Compound & System & Theory & Mean V–Cl bond distance [Å] & Hydrogen-bond number N$_{HB}$ (donor: solute, acceptor: outer waters) & Number of hydrogen bonds accepted from outer-sphere water molecules \\
\hline
[VCl$_6$]− in water & octahedral structure, 2S + 1 = 1 & B3LYP-D4/C-PCM with 12 explicit outer waters & 2.278 & 0.00 & 2 \\